At the DFT (PBEsol) level, GaAlSb2 (P3m1) shows a formation energy of -0.11 eV/atom.
At the SevenNet-0 (machine-learned potential) level, BeFeNiSi (F-43m) shows a formation energy of -0.48 eV/atom.
At the PET-OMat-S (machine-learned potential) level, a free-standing 2D crystal of Cr1 Se2 (remark: doubtful: it includes the strain energy of another functional's geometry) shows a formation energy of -0.44 eV/atom.
At the DFT (PBEsol) level, tetragonal Ni1 Pt1 V1 (#129) (superlattice, 1/1 stacking) shows a formation energy of 0.17 eV/atom.
According to SevenNet-l3i5 (machine-learned potential), hexagonal Fe1 Ni1 (#187) has a formation energy of -0.04 eV/atom.
At the DFT (PBEsol) level, monoclinic Al1 Br1 In1 P1 (#6) (superlattice, 4/4 stacking) shows a formation energy of -0.27 eV/atom.
According to DFT (PBEsol), 2H-AgCoO2 has a formation energy of -0.85 eV/atom.
According to PET-OMat-S+D3(BJ) (machine-learned potential), trigonal Ba6 Bi2 N1 P1 (#164) (superlattice, 1/1 stacking) has a formation energy of -0.82 eV/atom.
According to DFT (LDA), monoclinic Al1 As1 B1 Sb1 (#6) (superlattice, 3/3 stacking) has a formation energy of 0.18 eV/atom.
At the DFT (PBEsol) level, monoclinic Cd2 Hg1 Se2 Te2 Zn1 (#6) (superlattice, 1/1 stacking) (remark: doubtful: it includes the strain energy of another functional's geometry) shows a formation energy of -0.39 eV/atom.
At the DFT (PBEsol) level, orthorhombic Bi1 O6 Pb2 Ta1 (#38) shows a formation energy of -1.69 eV/atom.
According to PET-OMat-S (machine-learned potential), orthorhombic Co1 Pd1 Si2 (#26) has a formation energy of -0.53 eV/atom.
At the DFT (PBEsol) level, orthorhombic Au2 Cu1 In3 Pd1 Sn1 (#25) (superlattice, 3/3 stacking) (remark: doubtful: it includes the strain energy of another functional's geometry) shows a formation energy of -0.21 eV/atom.
According to DFT (PBE), tetragonal Ge1 Hf2 O8 Si1 (#82) has a formation energy of -2.86 eV/atom.
According to DFT (LDA), monoclinic Ge3 S2 Se2 Sn1 (#6) (remark: doubtful: it includes the strain energy of another functional's geometry) has a formation energy of -0.32 eV/atom.
According to PBE+D3(BJ), HgZnTeSe (R3m) has a formation energy of -0.26 eV/atom.
According to DFT (PBE), hexagonal Ca1 Cl3 Cs1 (#194) has a formation energy of -2.28 eV/atom.
At the MACE-MPA-0 (machine-learned potential) level, CdSO4 (Cmcm) shows a formation energy of -1.55 eV/atom. When CdSO4 (Pmn21) is measured, the formation enthalpy is -926.17 kJ/mol (298 K).
At the DFT (PBEsol) level, monoclinic Al3 As2 Ga3 P2 Sb2 (#7) (superlattice, 2/2 stacking) shows a formation energy of -0.26 eV/atom.
At the optB88-vdW level, LaYGe4 (P6/mmm) (1 + 1 superlattice) (remark: doubtful: it includes the strain energy of another functional's geometry) shows a formation energy of -0.57 eV/atom.
At the DFT (LDA) level, monoclinic Mg3 S1 Se5 Zn3 (#8) (superlattice, 1/1 stacking) (remark: doubtful: it includes the strain energy of another functional's geometry) shows a formation energy of -0.93 eV/atom.
According to BLYP, Na2Bi2S3Te (Cm) (remark: doubtful: it includes the strain energy of another functional's geometry) has a formation energy of -0.68 eV/atom.
At the PBE+D3(BJ) level, Cu2AlInO4 (P3m1) (1 + 1 superlattice) (remark: doubtful: it includes the strain energy of another functional's geometry) shows a formation energy of -1.28 eV/atom.
According to MACE-MPA-0 (machine-learned potential), tetragonal Bi4 O4 S1 Te1 (#123) (superlattice, 1/1 stacking) has a formation energy of -1.06 eV/atom.
According to rev-vdW-DF2, a free-standing 2D crystal of Ga1 In1 Te2 has a formation energy of -0.23 eV/atom.
At the DFT (PBEsol) level, MgCu2-type ZrV2 shows a formation energy of 0.04 eV/atom.
According to MACE-MPA-0+D3(BJ) (machine-learned potential), NaLiTe (P4/nmm) has a formation energy of -1.04 eV/atom.
According to WC, tetragonal Ag1 Cu1 Ti2 (#99) (remark: doubtful: it includes the strain energy of another functional's geometry) has a formation energy of -0.09 eV/atom.
At the DFT (PBE) level, tetragonal C1 N1 Nb1 Zr1 (#123) (superlattice, 3/3 stacking) shows a formation energy of -1.04 eV/atom.
According to PBE+D3(BJ), a sheet of InSbSe2Te has a formation energy of -0.27 eV/atom.
According to AM05, orthorhombic Fe1 Ni2 Pd1 (#25) (remark: doubtful: it includes the strain energy of another functional's geometry) has a formation energy of -0.05 eV/atom.
At the revPBE level, trigonal Co3 Mo1 Ni3 W1 (#156) (superlattice, 2/2 stacking) (remark: doubtful: it includes the strain energy of another functional's geometry) shows a formation energy of -0.05 eV/atom.